crystal  system  functional  remark  result
aqueous cleavage of the Si-O bond of Si(CH3)2-O in the ring Si(CH3)2O(SiH2O)3 (a cluster model of a low-k organosilicate) by acid hydrolysis with H3O⁺  3 further explicit waters, etchant at 1 mol/L, associative path  r2SCAN-D4/SMD//B3LYP-D4  this method missed its lab check; a structure keeps a stray imaginary mode; probably too high, as the hydronium must stay beside the bond  Gibbs energy of the intermediate relative to the separated reactants (adduct, 25 °C) 105.3 kJ/mol
the aqueous cleavage of the Si-Br bond of Si(SiH3)3-Br (a cluster model of silicon after a halogen's etch) by F⁻  4 further explicit waters, etchant at 1 mol/L, associative path  r2SCAN-D4/SMD//B3LYP-D4  this method missed its lab check  Gibbs energy of the intermediate relative to the separated reactants (adduct, 25 °C) -31.1 kJ/mol; Gibbs energy of the product complex relative to the separated reactants (25 °C) -34.6 kJ/mol
Al-Sb bond breaking by H2O in the water-solvated Al(OH)₂(H₂O)-SbH₂ cluster model of AlSb  3 further explicit waters, in pure water, hydrolysis  LC-ωPBE-D3(BJ)/SMD//B3LYP-D4  this method missed its lab check; includes the metal's uptake of water; the metal may hold too few waters  Gibbs energy of the intermediate relative to the separated reactants (with the bond broken and no new group other than water on the metal, 25 °C) 5.2 kJ/mol; Gibbs energy of the second transition state relative to the separated reactants (H transfer, 25 °C) 8.3 kJ/mol
aqueous cleavage of the Hf-O bond of Hf(OH)₃-OY(OH)₂(H₂O) (a cluster model of doped or mixed HfO₂) by HF  3 further explicit waters, etchant at 1 mol/L, a path on which the metal first binds the new group  r2SCAN-D4/SMD//B3LYP-D4  this method missed its lab check; a structure keeps a stray imaginary mode; includes the metal's uptake of water; the metal may hold too few waters; forms with a further bridge, which can be much lower, were left out  Gibbs energy of the intermediate relative to the separated reactants (with the bond whole and a new group other than water on the metal, 25 °C) -149.9 kJ/mol
aqueous YCl₂(H₂O)-OY(OH)₂(H₂O) + F⁻ reaction (Y–O cleavage, Y₂O₃ cluster model)  3 further explicit waters, etchant at 1 mol/L, a path on which the metal first binds the new group  LC-ωPBE-D3(BJ)/SMD//B3LYP-D4  this method missed its lab check; includes the metal's uptake of water; the metal may hold too few waters; forms with a further bridge, which can be much lower, were left out  Gibbs energy of the intermediate relative to the separated reactants (with the bond whole and a new group other than water on the metal, 25 °C) -106.0 kJ/mol; Gibbs energy of the second transition state relative to the separated reactants (Y-O breaks and H transfer, 25 °C) -55.0 kJ/mol; Gibbs energy of the product complex relative to the separated reactants (25 °C) -69.2 kJ/mol
Y-O bond breaking by HF(aq) plus H₃O⁺(aq) in Y₂O₃ modeled as an Y(OH)₂(H₂O)-OY(OH)₂(H₂O) cluster  3 further explicit waters, etchant at 1 mol/L, its parts already together, a path on which the metal first binds the new group  PBE0-D3(BJ)/SMD//B3LYP-D4  this method missed its lab check; includes the metal's uptake of water; the metal may hold too few waters; forms with a further bridge, which can be much lower, were left out  Gibbs energy of the intermediate relative to the separated reactants (with the bond whole and a new group other than water on the metal, 25 °C) -192.4 kJ/mol; Gibbs energy of the second transition state relative to the separated reactants (Y-O breaks, 25 °C) -149.8 kJ/mol; Gibbs energy of the product complex relative to the separated reactants (25 °C) -171.5 kJ/mol
Ga-P bond breaking by H2O in the water-solvated Ga(OH)₂(H₂O)-PH₂ cluster model of GaP  2 further explicit waters, in pure water, hydrolysis  ωB97M-V/SMD//B3LYP-D4  this method missed its lab check; includes the metal's uptake of water; the metal may hold too few waters  Gibbs energy of the intermediate relative to the separated reactants (with the bond whole and no new group other than water on the metal, 25 °C) 10.9 kJ/mol